DFT results

With PET-OMat-S (machine-learned potential), we obtain for substitutional Ni on the Pd site (site 1 of 4) in tetragonal Pd9CuSn2 in P4/mmm, #123 (1-in-18 replacement) a substitutional energy of 0.23 eV.
Calculations on substitutional Cu on the Ni site in LiNbO3-type NiTiO3 (1-in-8 replacement) with GGA-PBEsol (remark: not the ground state) yield a substitutional energy of 0.56 eV.
With r²SCAN, we obtain for substitutional In on the Ti site in NiAs-type TiS (1-in-18 replacement) a substitutional energy of 4.17 eV.
With r²SCAN, we obtain for Cr substituting for V in VMo7 in P4/mmm (1 in 4) a substitutional energy of 1.06 eV.
Calculations on substitutional Ca on the Sr site in triclinic SrMg2Bi2 in P-1, #2 (1-in-5 replacement) with r²SCAN+SOC (remark: doubtful: it includes the strain energy of another functional's geometry) yield a substitutional energy of 0.47 eV.
Calculations on substitutional Hf on the Ti site in tetragonal TiIr4Zn2Ga in P4/mmm, #123 (1-in-4 replacement) with GGA-PBEsol (remark: doubtful: two programs disagree under PBEsol) yield a substitutional energy of 0.04 eV.
With GGA-PBEsol, we obtain for substitutional Y on the Sn site in stannite Cu2ZnSnSe4 (1-in-4 replacement) a substitutional energy of -2.45 eV.
With r²SCAN+SOC, we obtain for substitutional Mg on the Cu site (site 1 of 2) in orthorhombic Cu3SbS4 in Pmn2_1, #31 (1-in-12 replacement) (remark: doubtful: it includes the strain energy of another functional's geometry) a substitutional energy of -1.78 eV.